Simulation summary

Calculations on HfAu9 (113) (C2/m) with PET-MAD yield a MLIP molecular adsorption energy of H2O (MLIP-relaxed structures) of -1.28 eV.